First-principles data

Q: What does PBE0-D3(BJ)//ωB97X-D3(BJ) give for the reaction Pt(CO)$_{2}$(PH$_{3}$)(g) + e⁻ → Pt(CO)(PH$_{3}$)⁻(g) + CO(g) (remark: not checked against measurements)?
A: The reaction threshold energy from thermochemistry at 0 K is 0.93 eV.

Task: estimate the B2GP-PLYP-D3(BJ)//ωB97X-D3(BJ) result for the gas-phase dissociative ionization e⁻ + TaCl4(OEt) → TaCl3(OEt) + Cl⁺ + 2 e⁻ (remark: not checked against measurements).
Answer: reaction threshold energy from thermochemistry at 0 K 16.90 eV

Task: estimate the PBE0-D3(BJ)//ωB97X-D3(BJ) result for the gas-phase reaction e + IrH(CO)$_{3}$ → CO⁺ + IrH(CO)$_{2}$ + 2e (remark: not checked against measurements).
Answer: reaction threshold energy from thermochemistry at 0 K 16.09 eV

Task: estimate the ωB97M-V//ωB97X-D3(BJ) result for the gas-phase dissociative ionization e⁻ + Hf(MeCp)(NMe2) → Hf(MeCp) + NMe2⁺ + 2 e⁻ (remark: not checked against measurements; a ground state's spin is unsure; spin-contaminated; the ion is taken intact, though it has a lower isomer).
Answer: reaction threshold energy from thermochemistry at 0 K 12.68 eV

Task: estimate the B2GP-PLYP-D3(BJ)//ωB97X-D3(BJ) result for the gas-phase dissociative ionization e⁻ + Hthd → (CH3)3CCCHC(O)C(CH3)3 + OH⁺ + 2 e⁻ (parent molecule: 2,2,6,6-tetramethyl-3,5-heptanedione (enol)) (remark: this method's mean absolute error is over its lab check's limit).
Answer: reaction threshold energy from thermochemistry at 0 K 18.04 eV

Task: estimate the PBE0-D3(BJ)//ωB97X-D3(BJ) result for the IO + H⁻ channel of DEA to gaseous HOI (remark: not checked against measurements).
Answer: reaction threshold energy from thermochemistry at 0 K 3.38 eV

Q: What does B2GP-PLYP-D3(BJ)//ωB97X-D3(BJ) give for the gas-phase dissociative electron attachment e⁻ + Et2S → CH3CH2SCH2⁻ + CH3 (parent molecule: diethyl sulfide) (remark: not checked against measurements)?
A: The reaction threshold energy from thermochemistry at 0 K is 2.83 eV.

Task: estimate the B2GP-PLYP-D3(BJ)//ωB97X-D3(BJ) result for the reaction MnCl(CO)(g) + e⁻ → Mn(CO)⁻(g) + Cl(g) (remark: not checked against measurements; spin-contaminated).
Answer: reaction threshold energy from thermochemistry at 0 K 3.69 eV

Q: What does B2GP-PLYP-D3(BJ)//ωB97X-D3(BJ) give for the gas-phase ion-pair formation e⁻ + TiCpCl → TiCl⁺ + Cp⁻ + e⁻ (remark: not checked against measurements)?
A: The reaction threshold energy from thermochemistry at 0 K is 9.84 eV.

Task: estimate the ωB97M-V//ωB97X-D3(BJ) result for the gas-phase dissociative electron attachment e⁻ + MoCp(NH2) → MoCp + NH2⁻ (remark: not checked against measurements).
Answer: reaction threshold energy from thermochemistry at 0 K 3.58 eV

Q: What does ωB97M-V//ωB97X-D3(BJ) give for the gas-phase dissociative ionization e⁻ + ScH(OMe)2 → ScH(OMe)⁺ + OCH3 + 2 e⁻ (remark: not checked against measurements)?
A: The reaction threshold energy from thermochemistry at 0 K is 11.06 eV.

Q: What does r2SCAN-D4//ωB97X-D3(BJ) give for the gas-phase dissociative ionization e⁻ + c-C5HF7 → C5F7 (SMILES FC1=[C]C(F)(F)C(F)(F)C1(F)F) + H⁺ + 2 e⁻ (parent molecule: 1,3,3,4,4,5,5-heptafluorocyclopentene)?
A: The reaction threshold energy from thermochemistry at 0 K is 18.47 eV.

Task: estimate the PBE0-D3(BJ)//ωB97X-D3(BJ) result for the gas-phase dissociative ionization e⁻ + Sn(OAc)2 → Sn(OAc)⁺ + OAc + 2 e⁻ (remark: not checked against measurements).
Answer: reaction threshold energy from thermochemistry at 0 K 10.57 eV

Task: estimate the PBE0-D3(BJ)//ωB97X-D3(BJ) result for the gas-phase reaction e + SiH$_{2}$(NH$_{2}$)$_{2}$ → NH$_{2}$⁺ + SiH$_{2}$(NH$_{2}$) + 2e (remark: not checked against measurements).
Answer: reaction threshold energy from thermochemistry at 0 K 15.45 eV

Task: estimate the PBE0-D3(BJ)//ωB97X-D3(BJ) result for the gas-phase dissociative electron attachment e⁻ + n-C3F7OCH3 → C2F5⁻ + CH3OCF2 (parent molecule: heptafluoropropyl methyl ether) (remark: not checked against measurements).
Answer: reaction threshold energy from thermochemistry at 0 K 2.01 eV

Task: estimate the PBE0-D3(BJ)//ωB97X-D3(BJ) result for the gas-phase dissociative ionization e⁻ + CF3Cl → CF2Cl⁺ + F + 2 e⁻.
Answer: reaction threshold energy from thermochemistry at 0 K 13.63 eV

Q: What does PBE0-D3(BJ)//ωB97X-D3(BJ) give for the reaction MoClI(g) + e⁻ → MoI⁻(g) + Cl(g) (remark: not checked against measurements)?
A: The reaction threshold energy from thermochemistry at 0 K is 2.41 eV.

Q: What does PBE0-D3(BJ)//ωB97X-D3(BJ) give for the gas-phase dissociative electron attachment e⁻ + SiH2(nBu) → SiH2⁻ + nBu (remark: not checked against measurements)?
A: The reaction threshold energy from thermochemistry at 0 K is 1.51 eV.

Q: What does ωB97M-V//ωB97X-D3(BJ) give for dissociative electron ionisation of an isolated ScCl$_{3}$(OH$_{2}$) molecule giving neutral ScCl$_{2}$(OH$_{2}$), Cl⁺ and 2 outgoing electrons (remark: not checked against measurements)?
A: The reaction threshold energy from thermochemistry at 0 K is 18.11 eV.

Q: What does r2SCAN-D4//ωB97X-D3(BJ) give for the reaction Si(NH$_{2}$)(g) + e⁻ → Si⁺(g) + NH$_{2}$⁻(g) + e⁻ (remark: not checked against measurements)?
A: The reaction threshold energy from thermochemistry at 0 K is 12.06 eV.

Q: What does PBE0-D3(BJ)//ωB97X-D3(BJ) give for the gas-phase dissociative ionization e⁻ + Sn(OAc)2 → Sn(OAc) + OAc⁺ (rearranged) + 2 e⁻ (remark: not checked against measurements)?
A: The reaction threshold energy from thermochemistry at 0 K is 11.85 eV.

Q: What does B2GP-PLYP-D3(BJ)//ωB97X-D3(BJ) give for the gas-phase dissociative electron attachment e⁻ + WO2(NEtMe)2 → WO(NEtMe)2⁻ + O (remark: not checked against measurements)?
A: The reaction threshold energy from thermochemistry at 0 K is 7.12 eV.

Task: estimate the PBE0-D3(BJ)//ωB97X-D3(BJ) result for the gas-phase dissociative electron attachment e⁻ + SeO2Cl2 → SeO2Cl⁻ + Cl (remark: not checked against measurements).
Answer: reaction threshold energy from thermochemistry at 0 K -2.35 eV

Task: estimate the B2GP-PLYP-D3(BJ)//ωB97X-D3(BJ) result for the gas-phase dissociative ionization e⁻ + Co(allyl) → Co⁺ + allyl + 2 e⁻ (remark: not checked against measurements).
Answer: reaction threshold energy from thermochemistry at 0 K 9.25 eV

Task: estimate the B2GP-PLYP-D3(BJ)//ωB97X-D3(BJ) result for the gas-phase dissociative ionization e⁻ + GeH3(iBu) → GeH3⁺ + iBu + 2 e⁻ (remark: not checked against measurements).
Answer: reaction threshold energy from thermochemistry at 0 K 11.10 eV

Task: estimate the r2SCAN-D4//ωB97X-D3(BJ) result for the gas-phase dissociative ionization e⁻ + MnO2Cl → MnO2⁺ + Cl + 2 e⁻ (remark: not checked against measurements; the double hybrid and the other functionals disagree; a ground state's spin is unsure).
Answer: reaction threshold energy from thermochemistry at 0 K 13.63 eV

Task: estimate the r2SCAN-D4//ωB97X-D3(BJ) result for the gas-phase dissociative electron attachment e⁻ + nPrSH → CH3CH2CH2S⁻ + H (parent molecule: 1-propanethiol) (remark: not checked against measurements).
Answer: reaction threshold energy from thermochemistry at 0 K 1.72 eV

Task: estimate the PBE0-D3(BJ)//ωB97X-D3(BJ) result for the gas-phase ion-pair formation e⁻ + Fe(CO)3(NCMe) → Fe(CO)2(NCMe)⁻ + CO⁺ + e⁻ (NCMe: acetonitrile) (remark: not checked against measurements).
Answer: reaction threshold energy from thermochemistry at 0 K 14.58 eV

Q: What does r2SCAN-D4//ωB97X-D3(BJ) give for the gas-phase ion-pair formation e⁻ + TiCp(NMe2) → TiCp⁺ + NMe2⁻ + e⁻ (remark: not checked against measurements)?
A: The reaction threshold energy from thermochemistry at 0 K is 8.73 eV.

Task: estimate the PBE0-D3(BJ)//ωB97X-D3(BJ) result for the gas-phase electron-impact dissociative ionization e + C$_{2}$HCl$_{3}$ → CCl$_{2}$CCl⁺ + H + 2e (parent molecule: trichloroethylene).
Answer: reaction threshold energy from thermochemistry at 0 K 13.32 eV

Task: estimate the ωB97M-V//ωB97X-D3(BJ) result for the gas-phase dissociative ionization e⁻ + Mg(SiH3)2 → Mg(SiH3)⁺ + SiH3 + 2 e⁻ (remark: not checked against measurements).
Answer: reaction threshold energy from thermochemistry at 0 K 8.93 eV

Q: What does ωB97M-V//ωB97X-D3(BJ) give for the gas-phase dissociative electron attachment e⁻ + MoO2Cl2(NHMe2) → MoOCl2(NHMe2)⁻ + O (remark: not checked against measurements; far from the other functionals)?
A: The reaction threshold energy from thermochemistry at 0 K is 4.09 eV.